Calculated properties

We ran PBE+D3(BJ) on ordered In0.75Ga0.25Se0.75S0.25 (space group P3m1) (biaxially strained by +1.6% in the (0001) plane) and found that its total energy per atom referenced to zero strain is 3.405 meV atom⁻¹ and its average in-plane stress (tensile positive) is 1.272 GPa. When LuO6Y3 (space group R3) (under biaxial strain of +3.6% in the (0001) plane, other dimensions fixed) is calculated with MACE-MPA-0 (machine-learned potential), the total energy per atom referenced to zero strain is 41.51 meV atom⁻¹ and the average in-plane stress (tensile positive) is 11.81 GPa. We ran Tersoff (force field) on ordered Ge0.375Si0.625 (space group Amm2) (-2.4% strain applied along the [010] axis) and found that its total energy per atom referenced to zero strain is 5.391 meV atom⁻¹ and its uniaxial stress (+ tensile, − compressive) is -3.388 GPa. When ε-FeSi (space group P2_13) (uniaxially strained by +1.6% along [111], zero transverse strain) is calculated with DFT-PBEsol, the total energy per atom referenced to zero strain is 3.681 meV atom⁻¹ and the uniaxial stress (+ tensile, − compressive) is 6.947 GPa. We ran EAM (force field) on Ag2Co3Cu (space group P3m1) (biaxially strained by -0.8% in the (0001) plane) and found that its total energy per atom referenced to zero strain is 1.348 meV atom⁻¹ and its average in-plane stress (tensile positive) is -2.031 GPa. When CuAu-ordered InGaP2 (space group P-4m2) (-0.75% uniaxial strain along [110]) is calculated with PET-OMat-S (machine-learned potential), the total energy per atom referenced to zero strain is 0.247 meV atom⁻¹ and the uniaxial stress (+ tensile, − compressive) is -0.467 GPa. We ran GFN1-xTB (tight binding) on Ge2Si (space group P3m1) (+4.5% biaxial strain in the (0001) plane, other dimensions held) and found that its total energy per atom referenced to zero strain is 43.80 meV atom⁻¹ and its average in-plane stress (tensile positive) is 5.615 GPa. When Mo3N4Ti (space group P2/m) (biaxially strained by +0.8% in the (001) plane) is calculated with SevenNet-l3i5 (machine-learned potential), the total energy per atom referenced to zero strain is 2.128 meV atom⁻¹ and the average in-plane stress (tensile positive) is 4.097 GPa.